Simulation summary

We ran DFT (PBE) on Al₂In₃Y₂N₇ (R3m) (remark: doubtful: it includes the strain energy of another functional's geometry) and found that its ΔHf is -0.56 eV atom⁻¹.
When ReVS₂Te₂ (P-6m2) is calculated with DFT (LDA), the density of electronic states g(E) within roughly 0.2 eV on either side of the Fermi level is 0.514 states/eV per atom.